Calculated properties

DFT-r2SCAN gives alpha-quartz-type GaAsO4 in P3121 (remark: signs depend on the cell's orientation) an electrons' part of the Pockels coefficient (r11) of -0.76 pm/V and an electrons' part of the Pockels coefficient (r41) of 0.00 pm/V.
DFT-r2SCAN gives triclinic BaNb2F12 in P1 (remark: signs depend on the cell's orientation) an electrons' part of the Pockels coefficient (r22) of 0.21 pm/V, an electrons' part of the Pockels coefficient (r12) of -0.08 pm/V, an electrons' part of the Pockels coefficient (r61) of -0.08 pm/V, an electrons' part of the Pockels coefficient (r53) of -0.08 pm/V, an electrons' part of the Pockels coefficient (r42) of -0.14 pm/V and an electrons' part of the Pockels coefficient (r51) of -0.06 pm/V.
DFT-r2SCAN gives ZnS in P63mc (remark: signs depend on the cell's orientation) an electrons' part of the Pockels coefficient (r33) of -1.56 pm/V, an electrons' part of the Pockels coefficient (r13) of 0.75 pm/V and an electrons' part of the Pockels coefficient (r51) of 0.75 pm/V.
DFT-r2SCAN gives AgAlP2S6 in Fdd2 (remark: signs depend on the cell's orientation) an electrons' part of the Pockels coefficient (r13) of 0.27 pm/V, an electrons' part of the Pockels coefficient (r33) of -0.72 pm/V, an electrons' part of the Pockels coefficient (r51) of 0.20 pm/V, an electrons' part of the Pockels coefficient (r23) of -0.37 pm/V and an electrons' part of the Pockels coefficient (r42) of -0.32 pm/V.
r2SCAN and r2SCAN+rVV10 gives monoclinic C4H12AgNS5 in Cc (remark: signs depend on the cell's orientation) an electrons' part of the Pockels coefficient (r33) of -2.14 pm/V, an electrons' part of the Pockels coefficient (r31) of 1.90 pm/V, an electrons' part of the Pockels coefficient (r53) of 2.15 pm/V, an electrons' part of the Pockels coefficient (r11) of 1.24 pm/V, an electrons' part of the Pockels coefficient (r23) of 0.61 pm/V and an electrons' part of the Pockels coefficient (r21) of 0.82 pm/V.
DFT-r2SCAN predicts that orthorhombic CaZn2Ti2O7 in Imm2 (remark: signs depend on the cell's orientation) has an electrons' part of the Pockels coefficient (r51) of 2.02 pm/V, an electrons' part of the Pockels coefficient (r42) of 2.02 pm/V, an electrons' part of the Pockels coefficient (r13) of 1.70 pm/V, an electrons' part of the Pockels coefficient (r23) of 1.88 pm/V and an electrons' part of the Pockels coefficient (r33) of -0.82 pm/V.
DFT-r2SCAN gives La2Be2GeO7 in P-421m (remark: signs depend on the cell's orientation) an electrons' part of the Pockels coefficient (r41) of -0.13 pm/V and an electrons' part of the Pockels coefficient (r63) of -0.13 pm/V.
DFT-r2SCAN predicts that orthorhombic NaGe2N3 in Cmc21 (remark: signs depend on the cell's orientation) has an electrons' part of the Pockels coefficient (r13) of -0.82 pm/V, an electrons' part of the Pockels coefficient (r23) of -0.43 pm/V, an electrons' part of the Pockels coefficient (r33) of 0.93 pm/V, an electrons' part of the Pockels coefficient (r51) of -0.88 pm/V and an electrons' part of the Pockels coefficient (r42) of -0.43 pm/V.
DFT-r2SCAN gives hexagonal CaAl2O4 in P63 (remark: signs depend on the cell's orientation) an electrons' part of the Pockels coefficient (r33) of -0.20 pm/V, an electrons' part of the Pockels coefficient (r51) of 0.00 pm/V, an electrons' part of the Pockels coefficient (r41) of 0.00 pm/V and an electrons' part of the Pockels coefficient (r13) of 0.00 pm/V.
r2SCAN and r2SCAN+rVV10 gives β-KBiP2Se6 (remark: signs depend on the cell's orientation) an electrons' part of the Pockels coefficient (r22) of -4.30 pm/V, an electrons' part of the Pockels coefficient (r12) of -0.57 pm/V, an electrons' part of the Pockels coefficient (r61) of -0.51 pm/V, an electrons' part of the Pockels coefficient (r52) of 0.44 pm/V, an electrons' part of the Pockels coefficient (r41) of 0.41 pm/V and an electrons' part of the Pockels coefficient (r43) of 0.31 pm/V.
DFT-r2SCAN gives rhombohedral Bi3O3(AsO4) in R3m (remark: signs depend on the cell's orientation) an electrons' part of the Pockels coefficient (r33) of 0.97 pm/V, an electrons' part of the Pockels coefficient (r51) of 0.69 pm/V, an electrons' part of the Pockels coefficient (r13) of 0.76 pm/V and an electrons' part of the Pockels coefficient (r22) of 0.85 pm/V.
r2SCAN and r2SCAN+rVV10 gives orthorhombic CsTbSiS4 in P212121 (remark: signs depend on the cell's orientation) an electrons' part of the Pockels coefficient (r52) of 0.16 pm/V, an electrons' part of the Pockels coefficient (r63) of 0.14 pm/V and an electrons' part of the Pockels coefficient (r41) of 0.17 pm/V.